Simulation summary

| Compound | Symmetry | System | Method | Remark | Result |
|---|---|---|---|---|---|
| AlN(10-10), with one NH2 on each top Al and one H on each top N | - | band of the antisymmetric N-H stretch of weakly hydrogen-bonded NH2 bonded to Al and Mo (one mode per cell) at the reacting site after the step N-H* + MoO2Cl2 → N-MoO2Cl* + HCl, 0.9 nm² cell | r2SCAN+rVV10 | the product may have lower forms | harmonic wavenumber 3462 cm-1; harmonic wavenumber with D in place of H 2544 cm-1 |
| amorphous SiO2 surface with 4.1 OH groups per nm² | - | band of the C-H stretch of CH2 bonded to C and N (the higher in wavenumber of 2 such; one mode per cell) at the reacting site after the step O-H* + O-Hf(NEtMe)3* → (O)2Hf(NEtMe)2* + HNEtMe (earlier: Hf(NEtMe)4 binds at O-H and loses NEtMe as HNEtMe), supercell cross-section 1.5 nm² | rev-vdW-DF2 | such values missed their lab check in r2SCAN+rVV10; one small patch, and a learned potential made the glass; the product may have lower forms | harmonic wavenumber 2965 cm-1 |
| diamond cubic elemental silicon | - | O-Al pair (O_{i}–Al_{Si}), charge +1, C2v symmetry, local vibrational mode: the highest of 3, shared by the defect's O and Al | r2SCAN | - | harmonic wavenumber 661 cm-1; harmonic wavenumber (64-site cell, one k-point) 664 cm-1; harmonic wavenumber (¹⁸O in place of ¹⁶O at the defect's O) 637 cm-1 |
| wurtzite gallium mononitride | P63mc | H-Mg pair (H_{i}–Mg_{Ga}), charge 0, Cs symmetry, local vibrational mode: the 2nd highest of 4, a bend or wag of H across its bond to N | r2SCAN | - | harmonic wavenumber 1019 cm-1 |